Computed values

crystal; space group; case; theory; result
ZrWS5; Pc; -; r2SCAN+rVV10; ΔH_f -1.19 eV per atom
LuMn4C4; I4/m; -; r²SCAN; total magnetic moment per atom 0.00 Bohr magnetons per atom
C13Sb2H2Br6; P-1; (017)-oriented surface; r2SCAN+rVV10; surface energy 0.15 J/m²
CrMo5Te6; Pm; -; r2SCAN+rVV10; computed minimum direct band gap 0.16 eV
CrGe3; Pmma; -; r²SCAN; volume 20.0 A^3/atom
YCu3Sb3; P63/mmc; -; r2SCAN+rVV10; total magnetic moment per atom 0.00 Bohr magnetons per atom
SrCdAlF7; C2/c; -; r²SCAN; ΔH_f -3.57 eV per atom
CaAuInO4; C2/c; -; r²SCAN; volume 15.2 A^3/atom